thallium nickel aluminum fluoride TlNiAlF6 (space group P312)
functional: r²SCAN
bulk modulus: 49 GPa

GaCdAgTe2Se (space group Cc)
functional: AM05
remark: doubtful: the gap is so narrow that the bands may be crossed or inverted
theoretical smallest direct gap: 0.117 eV

Zr3ZnP (space group Cmcm), on the lattice of Zr3SiP
functional: PET-MAD-S 1.6 (machine-learned potential)
remark: doubtful: it relaxed to a cell whose proportions differ from the given one's by over 8%
bulk modulus: 124 GPa

titanium chromium antimonide Ti6CrSb2 (space group Amm2)
functional: r²SCAN
remark: doubtful: it includes the strain energy of another functional's geometry
formation energy: -0.31 eV per atom

intermetallic CeNi (space group R-3m)
functional: PBEsol
lowest optical phonon at the zone centre (negative if imaginary): 47.62 cm⁻¹

lead cadmium selenide Pb3Cd2Se5 (space group R-3m), +1% uniaxial strain parallel to [11-20]
functional: r²SCAN
theoretical smallest direct gap: 0.837 eV

copper gold germanide Cu2Au3Ge (space group Cmmm), cell parameters taken from Cu2Au3Sn
functional: HSE06
theoretical band gap: 0.00 eV

GaIn4P4As (space group R3m)
functional: PET-MAD-S 1.6 (machine-learned potential)
lowest optical phonon at the zone centre (negative if imaginary): 36.51 cm⁻¹